DFT results

Task: estimate the r2SCAN+rVV10 result for the reaction O-H* + Ir(MeCp)(chd) → O-Ir(chd)* + MeCpH (first ligand exchange; chd = 1,3-cyclohexadiene) on α-cristobalite SiO₂(101) with 4.9 single Si-OH groups per nm² (1.63 nm² cell).
Answer: net Bader charge of the reacting O atom at the saddle point -1.58 e, net Bader charge of the reacting H atom at the saddle point 0.20 e and net Bader charge of the reacting Ir atom at the saddle point 0.61 e

Q: What does r2SCAN+rVV10 give for the reaction [C5H9O2]* + Mo(CO)6 → [C5H9O2]Mo(CO)5* + CO at a full inhibitor layer of pivalic acid (bound by tBuCOOH + OH* → C5H9O2* + H2O; 3.6 per nm²), less one molecule per cell, on a-Al₂O₃ slab with 7.2 surface OH per nm² (1.11 nm² cell) (remark: one patch of a glass that a learned potential made; the slab has a lower form)?
A: The net Bader charge of the reacting O atom at the TS is -1.25 e, the net Bader charge of the reacting Mo atom at the TS is 1.47 e and the net Bader charge of the reacting C atom at the TS is 1.17 e.

Task: estimate the r2SCAN+rVV10 result for the reaction Hf(NMe2)4 → HfC8H24N4(H)* (in which the surface's O-H bond parts, with what it took from the surface in brackets; Hf(NMe2)4 = tetrakis(dimethylamido)hafnium) at a full inhibitor layer of benzenethiol (bound by PhSH + OH* → C6H5S* + H2O; 4.2 per nm²) on amorphous HfO2 with 6.7 OH per nm² (1.19 nm² cell) (remark: an unconfirmed saddle; one patch of a glass that a learned potential made; other bonds change too).
Answer: net Bader charge of the reacting O atom at the TS -1.31 e, net Bader charge of the reacting H atom at the TS 0.58 e and net Bader charge of the reacting N atom at the TS -1.20 e